First-principles data

Task: estimate the transition-state theory on r2SCAN+rVV10 result for Mo(CO)6 adsorbed on a full inhibitor layer of 1,2,4-triazole (bound by triazole + OH* → C2H2N3* + H2O; 3.4 per nm²), less one molecule per cell, on amorphous SiO₂ with 4.1 OH per 100 Å² of surface (surface cell area 1.45 nm², p = 10 Pa) (remark: not checked against measurements; one patch of a glass that a learned potential made; the slab has a lower form; with estimated vibrations).
Answer: log10 of the equilibrium fractional coverage by the intact molecule, ignoring reactions (250 °C) -6.7

Task: estimate the transition-state theory on r2SCAN+rVV10 result for H2 adsorbed on H/O/TiN(111) with a full O layer on the next-layer N sites and an H:O ratio of 1:3, H sitting on O (surface cell area 0.93 nm², p = 10 Pa) (remark: not checked against measurements).
Answer: log10 of the equilibrium fractional coverage by the intact molecule, ignoring reactions (250 °C) -7.6

Task: estimate the transition-state theory on rev-vdW-DF2//r2SCAN+rVV10 result for tetrakis(dimethylamido)hafnium adsorbed on a full inhibitor layer of trichloro(propyl)silane (bound by Si(nPr)Cl3 → SiC3H7Cl* + 2 Cl*; 1.3 per nm²) on clean Ru(0001) (surface cell area 1.57 nm², p = 10 Pa) (remark: not checked against measurements; the inhibitors move aside, over an unknown barrier; with estimated vibrations).
Answer: log10 of the equilibrium fractional coverage by the intact molecule, ignoring reactions (250 °C) -5.8

Q: What does transition-state theory on HSE06-D3(BJ)//r2SCAN+rVV10 give for MoO2Cl2 adsorbed on a full inhibitor layer of pyrrole (bound by pyrrole + OH* → C4H4N* + H2O; 2.7 per nm²), less one molecule per cell, on amorphous Al₂O₃ with 7.2 OH per 100 Å² of surface (surface cell area 1.11 nm², p = 10 Pa) (remark: not checked against measurements; one patch of a glass that a learned potential made; the slab has a lower form; with estimated vibrations)?
A: The log10 of the equilibrium fractional coverage by the intact molecule, ignoring reactions (400 °C) is -5.1.

Q: What does transition-state theory on r2SCAN+rVV10 give for dicarbonyl(methylcyclopentadienyl)(nitrosyl)molybdenum adsorbed on a full inhibitor layer of acetylacetone (enol) (bound by Hacac → C5H7O2* + ½ H2; 2.7 per nm²) on clean W(110) (surface cell area 1.48 nm², p = 10 Pa) (remark: not checked against measurements; with estimated vibrations)?
A: The log10 of the equilibrium fractional coverage by the intact molecule, ignoring reactions (250 °C) is -8.8.

Q: What does transition-state theory on ωB97M-V//r2SCAN+rVV10 give for H2 adsorbed on a full inhibitor layer of acetylacetone (enol) (bound by Hacac + OH* → C5H7O2* + H2O; 3.3 per nm²) on amorphous HfO₂ with 6.7 OH per 100 Å² of surface (surface cell area 1.19 nm², p = 10 Pa) (remark: r2SCAN+rVV10 missed its lab check on layers' densities and losses; one patch of a glass that a learned potential made)?
A: The log10 of the equilibrium fractional coverage by the intact molecule, ignoring reactions (250 °C) is -7.7.

Q: What does transition-state theory on ωB97M-V//r2SCAN+rVV10 give for Mo(CO)6 adsorbed on a full inhibitor layer of benzenethiol (bound by PhSH + NH2* → C6H5S* + NH3; 3.4 per nm²), less one molecule per cell, on amorphous Si3N4 with 4.3 NH2 and 4.3 NH per nm² (1.16 nm² cell, gas at 10 Pa) (remark: not checked against measurements; one patch of a glass that a learned potential made; the slab has a lower form; with estimated vibrations)?
A: The log10 of the equilibrium fractional coverage by the intact molecule, ignoring reactions (250 °C) is -8.3.

Task: estimate the transition-state theory on r2SCAN+rVV10 result for Mo(CO)6 adsorbed on a full inhibitor layer of butanal (bound by butanal → C4H7O* + ½ H2; 5.9 per nm²), less one molecule per cell, on bare Mo(110) (1.54 nm² cell, gas at 10 Pa) (remark: not checked against measurements; with estimated vibrations).
Answer: log10 of the equilibrium fractional coverage by the intact molecule, ignoring reactions (250 °C) -9.1